* bare W(110), surface W atom (bonded to H and 10 W; level with the adsorbate-free surface's top heavy atom; one of 2 alike) beside reacted BuSH (split into C4H9S (on W) and H (on W)), coverage 0.88 per nm²: PBEsol ΔSCF on r²SCAN+rVV10 geometries (remark: its lab check passed, but had no case like this; other products may be lower) W 4f7/2 core-level binding energy relative to E<sub>F</sub> (calibrated against one experimental peak) 31.19 eV, W 4f7/2 binding energy shift relative to the substrate peak -0.20 eV